Calculations on triclinic strontium zirconium oxide (Sr<sub>2</sub>Zr<sub>7</sub>O<sub>16</sub>) [P-1, No. 2] with DFT-r2SCAN yield a calculated density of 5.63 g/cm^3, an energy above the lowest-energy combination of other phases of 58 meV atom⁻¹ and a cohesive energy (E<sub>coh</sub>) of 7.18 eV atom⁻¹. With DFT-r2SCAN, we obtain for trigonal YGeTaO<sub>6</sub> [P312, No. 149] a calculated density of 6.66 g/cm^3, an energy above the lowest-energy combination of other phases of 66 meV atom⁻¹ and a cohesive energy (E<sub>coh</sub>) of 6.58 eV atom⁻¹. With DFT-r2SCAN, we obtain for tetragonal Ni<sub>3</sub>CdZn<sub>2</sub>Al<sub>12</sub> intermetallic [I4/mcm, No. 140] a calculated density of 4.42 g/cm^3, an energy above the lowest-energy combination of other phases of 68 meV atom⁻¹, a cohesive energy (E<sub>coh</sub>) of 3.60 eV atom⁻¹ and a total DOS at the Fermi energy of 0.32 per eV per atom. With DFT-r2SCAN, we obtain for orthorhombic GaNaTe2 [Cmc2_1] a calculated density of 4.47 g/cm^3, an energy above the lowest-energy combination of other phases of 30 meV atom⁻¹ and a cohesive energy (E<sub>coh</sub>) of 2.81 eV atom⁻¹. In experiments on Rh2Si (α-Co2Si type, Pnma), the density is 9.9 g/cm³. Calculations on Rh2Si [Fm-3m] with DFT-r2SCAN yield a calculated density of 8.98 g/cm^3, an energy above the lowest-energy combination of other phases of -29 meV atom⁻¹, a cohesive energy (E<sub>coh</sub>) of 5.93 eV atom⁻¹ and a total DOS at the Fermi energy of 0.58 per eV per atom. In the lab, Y3Au3Sb4 (I-43d) shows a density of 9.35 g/cm³ (directly measured density). With DFT-r2SCAN, we obtain for cubic yttrium gold antimonide (Y<sub>3</sub>Au<sub>3</sub>Sb<sub>4</sub>) [I-43d, No. 220] a calculated density of 9.18 g/cm^3, an energy above the lowest-energy combination of other phases of -43 meV atom⁻¹ and a cohesive energy (E<sub>coh</sub>) of 4.20 eV atom⁻¹. With DFT-r2SCAN, we obtain for hexagonal magnesium nickel germanide (Mg<sub>2</sub>Ni<sub>9</sub>Ge<sub>8</sub>) [P6/mmm, No. 191] a calculated density of 7.61 g/cm^3, an energy above the lowest-energy combination of other phases of 36 meV atom⁻¹, a cohesive energy (E<sub>coh</sub>) of 4.28 eV atom⁻¹ and a total DOS at the Fermi energy of 0.27 per eV per atom. With DFT-r2SCAN, we obtain for TmMgGa [P-62m] a calculated density of 6.75 g/cm^3, an energy above the lowest-energy combination of other phases of -37 meV atom⁻¹ and a total DOS at the Fermi energy of 0.11 per eV per atom. Calculations on orthorhombic Cs<sub>2</sub>CdI<sub>4</sub> (non-spin-polarized) with r2SCAN+rVV10 yield a calculated density of 4.38 g/cm^3 and a cohesive energy (E<sub>coh</sub>) of 2.59 eV atom⁻¹. Calculations on Mn2Fe3Co4 [I4/mmm] with DFT-r2SCAN yield a calculated density of 8.03 g/cm^3, an energy above the lowest-energy combination of other phases of 14 meV atom⁻¹, a cohesive energy (E<sub>coh</sub>) of 4.59 eV atom⁻¹ and a total DOS at the Fermi energy of 0.26 per eV per atom. When Ca3(BO3)2 (takedaite, R-3c) is measured, the density is 3.1 g/cm³ (measured specific gravity). Calculations on orthorhombic Ca<sub>3</sub>(BO<sub>3</sub>)<sub>2</sub> [Pnnm, No. 58] with DFT-r2SCAN yield a calculated density of 2.90 g/cm^3, an energy above the lowest-energy combination of other phases of 28 meV atom⁻¹ and a cohesive energy (E<sub>coh</sub>) of 6.36 eV atom⁻¹. Experiment gives BP (F-43m) a cohesive energy of 984 kJ/mol (heats of formation). Experiment gives BP (cubic, F-43m) a density of 2.97 g/cm³ (theoretical density). Calculations on hexagonal BP [P6<sub>3</sub>/mmc, No. 194] with r2SCAN+rVV10 yield a calculated density of 1.97 g/cm^3, an energy above the lowest-energy combination of other phases of 444 meV atom⁻¹ and a cohesive energy (E<sub>coh</sub>) of 4.97 eV atom⁻¹.